HSE06 run on NbO4Sb (Cmc21, No. 36) finished: calculated energy band gap = 3.34 eV [experimental value: NbO4Sb (Pna21): band gap = 3.1 eV (powder)]
HSE06 run on CoInSn (P4/nbm, No. 125), periodic 2/2 multilayer finished: density of electronic states g(E) within roughly 0.4 eV on either side of the Fermi level = 0.386 states/eV per atom
r2SCAN run on NbMo2Al (P4/mmm) finished: density = 8.115 g/cm3, mean distance to the closest neighbouring atom = 2.753 Å, lattice parameter a = 4.339 Å, lattice constant c = 3.389 Å, average bond length from Mo to its 14 closest atoms = 2.934 Å
SCAN+rVV10 run on CoAgCu4 (Amm2), 1 + 1 superlattice finished: calculated energy band gap = 0.00 eV